Calculated properties

r2SCAN+rVV10 predicts that the etch step *Ga + *OH + HBr(g) → *Ga-Br + H2O(g) (HBr turning OH into H2O) on GaN(0001) with a mixed termination of 75% Ga–OH and 25% Ga–H2O (1.05 nm² cell) (remark: other bonds change too; the polar slab has an unscreened field; the surface is metastable, as it has a lower form) has a product-state Ga-Br distance between the atoms intended to bond of 4.01 Å.